Calculated properties

Ruddlesden–Popper Sr<sub>4</sub>Cr<sub>3</sub>O<sub>10</sub> by r2SCAN -> total magnetic moment per atom 0.00 μB/atom
Ca<sub>2</sub>Cu<sub>6</sub>As<sub>5</sub> (I4/mmm) by r2SCAN -> ΔH<sub>f</sub> -0.43 eV per atom
MnVTe<sub>3</sub> (P-31c) by r2SCAN -> cell volume per atom 26.2 Å^3/atom
ThNiSi3 (Cmmm) by r2SCAN -> ρ 7.17 g/cm³, E<sub>compound</sub> − E<sub>competing</sub> phases 36 meV/atom, cohesive energy E<sub>c</sub> 5.57 eV per atom, Fermi-level density of states 0.29 per eV per atom
La<sub>5</sub>Pt<sub>6</sub> (Cmmm) by r2SCAN -> ρ 11.37 g/cm³, E<sub>compound</sub> − E<sub>competing</sub> phases 14 meV/atom, cohesive energy E<sub>c</sub> 6.12 eV per atom, Fermi-level density of states 0.66 per eV per atom
Sr<sub>2</sub>P<sub>2</sub>Se<sub>6</sub> (P2<sub>1</sub>/c) by HSE06 -> computed band gap E<sub>g</sub> 3.23 eV
NiO (Fm-3m), start: r²SCAN by spin-polarised G0W0@r²SCAN -> E(lowest empty d) − E<sub>CBM</sub> (G0W0, r2SCAN starting point) 0.23 eV
AgCdAlTe<sub>3</sub> (C222<sub>1</sub>) by an optimally tuned hybrid (PBE-based) -> tuned SR EXX fraction 35.3 %, quadratic spread of the Wannier function used to tune the functional 3.07 Å²
Nd2Zr3O8Cl2 (Pbcn) by r²SCAN+rVV10 -> bulk modulus 73 GPa
ScPt<sub>2</sub>B(11-21) surface (P6<sub>2</sub>22) by r2SCAN -> surface formation energy 1.86 J/m²
Ti<sub>3</sub>O<sub>2</sub> (R-3c) by r2SCAN -> ρ 5.25 g/cm³, E<sub>compound</sub> − E<sub>competing</sub> phases 55 meV/atom, cohesive energy E<sub>c</sub> 6.21 eV per atom, Fermi-level density of states 0.25 per eV per atom
Na<sub>2</sub>PtH<sub>6</sub> (Fm-3m) by AFQMC on cohesion (against r²SCAN) -> auxiliary-field quantum Monte Carlo correction to the cohesive energy 0.03 eV per atom
Ruddlesden-Popper Sr<sub>2</sub>TiO<sub>4</sub>(001) surface by r2SCAN -> ionization potential 4.18 eV
Li<sub>2</sub>HgCl<sub>4</sub> (I-42m) by r²SCAN+rVV10 -> ρ 3.57 g/cm³, E<sub>compound</sub> − E<sub>competing</sub> phases 55 meV/atom, cohesive energy E<sub>c</sub> 2.84 eV per atom
C<sub>20</sub>H<sub>19</sub>O<sub>4</sub>NS (P1) by G0W0 with the Bethe-Salpeter equation (from r²SCAN) -> computed E<sub>g</sub>^opt (G0W0+BSE) 3.12 eV, energy of the lowest-lying direct excitonic state at the G₀W₀+BSE level 3.13 eV, computed exciton binding energy included in the optical gap 1.92 eV, first singlet exciton binding energy using G0W0 levels 1.92 eV
AgAl(SO<sub>4</sub>)<sub>2</sub> (C2/m) by r²SCAN+rVV10 -> rigidity modulus 35 GPa, Young's modulus E 88 GPa
Cr<sub>3</sub>GeC(130) surface (Cmcm) by r2SCAN -> WF 4.62 eV
inverse perovskite Ti<sub>3</sub>AlN by the RPA on formation and cohesion (on r²SCAN's orbitals) (remark: from hcp Ti) -> random-phase-approximation (RPA) formation energy -0.936 eV per atom
BaCdPF (P4/nmm) by AMSET (on r²SCAN's bands) -> electron drift mobility in the PV cell 67.5 cm²/(V s), μ<sub>h</sub> in the photovoltaic cell 15.0 cm²/(V s)
BaNiO2 (Cmcm) by DD-r²SCANH with spin-orbit coupling -> lowest direct band-to-band transition energy minus band gap in DD-r2SCANH 0.00 eV
CaPd<sub>3</sub>O<sub>4</sub>(211) surface (Pm-3n) by r2SCAN -> surface formation energy 1.47 J/m²
Ti3Ga2O (P4132) by PBEsol+DMFT at 600 K with a fixed double counting, paramagnetic -> E<sub>g</sub> (DMFT, paramagnetic) 0.0 eV, DMFT mass renormalization 1.20, coefficient of the T-linear electronic heat capacity per formula unit in DMFT 5.1 mJ/(mol K²), instantaneous local moment from dynamical mean-field theory 1.587 μ_B, long-time local moment from DMFT 0.10 μ_B
Cu<sub>2</sub>VO<sub>5</sub> (P2<sub>1</sub>/c) by r²SCAN+U -> computed direct gap E<sub>g</sub>^dir 0.82 eV
YVO3 (Pnma) by r²SCAN+U -> rigidity modulus 94 GPa, Young's modulus E 243 GPa